[HSE06 hybrid DFT] PtNi3O6 (R3), +1% biaxial strain in the (0001) plane: min. optical phonon freq. at Γ (imag. as negative) = 183.6 cm⁻¹